DFT results

compound  symmetry  case  functional  remark  surface energy [J m⁻²]
orthorhombic ReSc3O(010) slab  No. 63  -  DFT (r2SCAN)  -  1.34
rhombohedral Zr2AsS(01-15) slab  No. 160  -  DFT (r2SCAN)  -  0.76
antiperovskite Nd3PbN  Pm-3m  (100) surface  DFT (r2SCAN)  -  0.86
tetragonal W2Ta5(107) slab  No. 139  -  DFT (r2SCAN)  -  2.83
Na13Cd2  P-1  (100) surface  r2SCAN+rVV10  -  0.30
orthorhombic Ga2PbO4(011) slab  No. 40  -  r2SCAN+rVV10  may be polar  1.20
tetragonal Al2TeS2(114) slab  No. 109  -  DFT (r2SCAN)  may be polar  0.69
rhombohedral Sn2Nb3Ta3(21-31) slab  No. 155  -  DFT (r2SCAN)  -  2.17